With rev-vdW-DF2//r²SCAN+rVV10, we obtain for the reaction Ru(cymene)(chd·H)* + H2 → RuH(cymene)(chd·H)* + H* (with that H on an atom that held the fragment) on amorphous HfO₂ with an OH density of 6.7 nm⁻² and an adsorbed O-Ru(cymene)(chd·H)* left by O-H* + Ru(cymene)(chd) (supercell area of 1.19 nm²) (remark: not checked against measurements; a product has no bond to the surface, and might desorb; one patch of a glass that a learned potential made; other bonds change too) a ΔE, separated reactants → adsorbed products of -0.49 eV.